Q: What does GGA-PBE give for CoNiSi2Ge2 (R-3m) (superlattice, 4/4 stacking)?
A: The density of states within about 0.4 eV of the Fermi level is 0.268 states/eV per atom.